DFT results

Formula	Space group	System	Functional	Remark	Result	expt.
RbMgInF4	I4mm	-	r2SCAN	-	volume 16.5 Å³/atom	-
ZrNbRe2 intermetallic	P4/mmm	-	HSE06	-	volume 16.8 Å³/atom	-
L10 TaIr	-	+0.5% [100] uniaxial strain	PBEsol	without LO-TO splitting	highest zone-center phonon 178 cm-1	-
Ti6O (titanium oxide)	P-31m	+2.4% [0001] uniaxial strain	r²SCAN+rVV10	-	calculated band gap 0.00 eV	-
ScGaAl2N4	R3m	-	PBEsol on HSE06 bands + spin-orbit coupling	-	hole mobility at 300 K (in the basal plane) 33.66 cm²/(V s); hole mobility at 300 K (along c) 0.288 cm²/(V s); hole mobility at 300 K (in the strained plane, on average) 33.66 cm²/(V s); hole mobility at 300 K (normal to the strained plane) 0.288 cm²/(V s)	-
LaGeS	P4/nmm	-	r²SCAN+SOC	-	density of states within about 0.2 eV of the Fermi level 0.408 states/eV per atom	-
Au5Ge (gold germanide)	C2/m	-	PET-OMat-S (machine-learned potential)	-	lowest optical phonon at the zone centre (negative if imaginary) 24.50 cm⁻¹	-
α-MgCl2	-	[1-100]–[11-20] shear strain: +1.8%	HSE06+BSE	-	binding energy of the lowest direct exciton 0.629 eV; energy of the lowest bright exciton 6.420 eV; refractive index at 589 nm with excitons 1.827	unstrained MgCl2 (R-3m): refractive index = 1.675 (at 589 nm)
ScHOSe	P21/m	-	PBEsol	without LO-TO splitting	highest zone-center phonon 3400 cm-1	-
Cs2MoOF5	I4mm	-	r2SCAN	-	calculated band gap 1.69 eV	-
BaCdOS	P63mc	-	mTASK	-	calculated band gap 3.65 eV	-
Mg3CdO4	P4/mmm	-	rMS-RPBEl	-	volume 10.9 Å³/atom	-